silver magnesium indium telluride AgMg₂InTe₄ (I-42m, No. 121) by r2SCAN and r2SCAN+rVV10 => highest polar longitudinal frequency 281 cm-1
Hg₃Te₂Br₂ (I2₁3, No. 199) by r2SCAN and r2SCAN+rVV10 => highest polar longitudinal frequency 183 cm-1
GaRuSbO₆ (P4₂nm, No. 102) by r2SCAN and HSE06 => highest polar longitudinal frequency 783 cm-1
Ba(OH)2·H2O (Pmc21) by r2SCAN and r2SCAN+rVV10 => highest polar longitudinal frequency 3761 cm-1
Ni(O₂)₂F₂ (Pca2₁, No. 29) by r2SCAN+rVV10 and HSE06 => highest polar longitudinal frequency 1532 cm-1
Ca₄HoO(BO₃)₃ (Cm, No. 8) by r²SCAN => highest polar longitudinal frequency 1367 cm-1
zinc scandium aluminum sulfide ZnScAlS₄ (Imma, No. 74) by r²SCAN => highest polar longitudinal frequency 437 cm-1
sodium barium niobium oxide NaBa₃NbO₆ (R-3c, No. 167) by r²SCAN => highest polar longitudinal frequency 611 cm-1